Calculated properties

Substitutional antimony on the nitrogen site (Sb_N) in β-silicon nitride (charge +1, spin 1/2, on the N site with 3 Si at a mean 1.74 Å, about Cs symmetry, nucleus: Sb with 3 Si at 2.41 to 2.61 Å and 2 N at 2.69 Å, part of the defect and with the most spin) was studied in r²SCAN on HSE06 geometries (remark: this charge is never the stable one; the isotropic part lacks core polarization; in a test radical the isotropic part was over 25% off the all-electron value), where its ¹²¹Sb Fermi contact hyperfine constant equals -45.5 MHz and its anisotropic ¹²¹Sb hyperfine constant b (A∥ = a + 2b) equals 352 MHz.
Within DD-PBE0 on HSE06 geometries, substitutional antimony on the silicon site (Sb_Si) in low quartz (silica) (charge 0, spin 1/2, about C1 symmetry, nucleus: Sb with 4 O at 1.90 to 1.99 Å, part of the defect and with the most spin) (remark: the isotropic part lacks core polarization) is found to have a ¹²¹Sb Fermi contact hyperfine constant of 9967 MHz and an anisotropic ¹²¹Sb hyperfine constant b (A∥ = a + 2b) of 161 MHz.